First-principles data

Calculations on RhNi3Pt in Cm, monoclinic with MACE-MPA-0 (machine-learned potential) yield a formation energy of 0.0 eV per atom.
Calculations on Cs2InBr5 in P4/mmm with DFT (r2SCAN) yield a formation energy of -1.7 eV per atom.
With SevenNet-l3i5+D3(BJ) (machine-learned potential), we obtain for La2SSe2 in Cmcm, orthorhombic a formation energy of -2.2 eV per atom.
With SevenNet-0 (machine-learned potential), we obtain for Cs2RbMg12As9 in Cmmm, orthorhombic a formation energy of -0.6 eV per atom.
Calculations on CoPt5 in P-62m, hexagonal with PET-OMat-S (machine-learned potential) yield a formation energy of 0.0 eV per atom.
With TM, we obtain for AuIn2SnBi in P3m1, trigonal (remark: doubtful: it includes the strain energy of another functional's geometry) a formation energy of 0.0 eV per atom.
With TM, we obtain for Ti4Ag4Cu4AlGa3 in P-43m (remark: doubtful: it includes the strain energy of another functional's geometry) a formation energy of -0.1 eV per atom.
With hybrid DFT (HSE06), we obtain for TlInTiF6 in Cm a formation energy of -2.8 eV per atom.
With r²SCAN-L, we obtain for Cd2SePo in I-42d, tetragonal a formation energy of -0.5 eV per atom.
Calculations on Zr2RuGe2 in P4/mbm with hybrid DFT (HSE06) (remark: doubtful: it includes the strain energy of another functional's geometry) yield a formation energy of -0.9 eV per atom.
With DFT-PBEsol, we obtain for Ta3TiSi4 in Cmc2_1, orthorhombic a formation energy of -0.6 eV per atom.
Calculations on Lu3ScHfN4 in Cm, monoclinic with DFT-PBEsol yield a formation energy of -1.7 eV per atom.
Calculations on Ti3Cu4Al2 in P-3m1, trigonal with SevenNet-l3i5 (machine-learned potential) yield a formation energy of -0.3 eV per atom.
Calculations on Y4BiP3S4 in I-42m, tetragonal with DFT-PBEsol yield a formation energy of -1.6 eV per atom.
Calculations on SrRh2Ga2 in Fddd, orthorhombic with hybrid DFT (HSE06) (remark: doubtful: it includes the strain energy of another functional's geometry) yield a formation energy of -0.9 eV per atom.
Calculations on AgCuAl2Se4 in I-42m, tetragonal with r²SCAN+D3(BJ) (remark: doubtful: it includes the strain energy of another functional's geometry) yield a formation energy of -0.7 eV per atom.
Calculations on Bi4TeSe5 in Cm with optB86b-vdW yield a formation energy of -0.4 eV per atom.
With DFT-PBEsol, we obtain for CaSnTeO6 in P312, trigonal a formation energy of -1.8 eV per atom.
Calculations on Mg2Hg4S2TeSe3 in Cm, monoclinic with DFT-PBEsol yield a formation energy of -0.5 eV per atom.
Calculations on La6As2SbBi2P in C2/m, monoclinic with DFT (r2SCAN) yield a formation energy of -1.6 eV per atom.
With DFT (r2SCAN), we obtain for In2V2O7 in C2/m, monoclinic a formation energy of -2.3 eV per atom.
Calculations on Ag2Al2S2TeSe in P1, triclinic with hybrid DFT (HSE06) yield a formation energy of -0.7 eV per atom.
Calculations on Mg4AsSe2I in I-4, tetragonal with hybrid DFT (HSE06) yield a formation energy of -1.1 eV per atom.
With DFT-PBEsol, we obtain for Ru5Ni2Pt in Cm, monoclinic a formation energy of 0.1 eV per atom.